Simulation summary

At the optB88-vdW on rev-vdW-DF2 geometries level, an ordered monolayer of the carboxylic acid C13H26O2 (R-COOH → RCOO* + ½ H2, R = dodecyl) on adsorbate-free Cu(100) surface (5.26 molecules per nm², 2 per cell) (remark: not checked against measurements; noisy by about 0.05 eV) shows a work function Φ of the uncoated substrate of 4.85 eV.